Computed values

We ran r2SCAN on orthorhombic AuSn3As2 (gold tin arsenide) (space group No. 71) and found that its interband imaginary permittivity ε″ at 3 eV is 11 and its interband imaginary permittivity ε″ at 5 eV is 3.3.